compound & symmetry & case & method & bond length r(H–P) at the defect centre (64-site cell, one-point Brillouin-zone sampling) [angstrom] & total spin magnetic moment [μ_B] \\
\hline
zinc-blende InP & F-43m & Sn on In's site next to interstitial H, charge 0, C3v symmetry & DFT (r2SCAN) & 1.440 & 0 \\